First-principles data

- monoclinic CoNiGeSi (space group Pm), [001] axis strained uniaxially by -1%: rSCAN density of states within about 0.2 eV of the Fermi level 0.331 states/eV per atom
- MgCdZnO3 (space group P3m1): revPBE hole mass (harmonic mean over directions) 0.571 m_e, shear modulus (Hill average) 30.58 GPa, Young's modulus (Hill average) 83.98 GPa, elastic constant C11 161.2 GPa, elastic constant C12 82.52 GPa